Calculated properties

Crystal, Symmetry, Case, Method, Result
Zn2Te3O8, C2/c, -, "Meep, on r²SCAN with the gap of HSE06", flat-lens zone efficiency at λ = 532 nm 27.3 %
Al₂CaSe₄, Cccm, -, r²SCAN+rVV10, magnetic moment 0.00 μ_B/atom
CdAg₂GeS₄, I-42m, -, HSE06 hybrid DFT, formation enthalpy -0.44 eV atom⁻¹
Cu2CdGeSe2S2, C2, -, HSE06 hybrid DFT, calculated min. direct gap 1.20 eV
Sc5O6, C2/m, -, r2SCAN meta-GGA, calculated bandgap 0.00 eV
Al₃NiMg, P2₁/m, "(10-1) face, NSP calculation", r2SCAN meta-GGA, surface energy γ 1.15 J/m²
Al₂ZnNi₅, Cmmm, "(001) face, NSP calculation", r2SCAN meta-GGA, surface energy γ 2.33 J/m²
DySb₃S₆, P2₁/m, -, r²SCAN+rVV10, ρ 4.92 g cm⁻³; E_hull (compound itself excluded from the hull) 4 meV per atom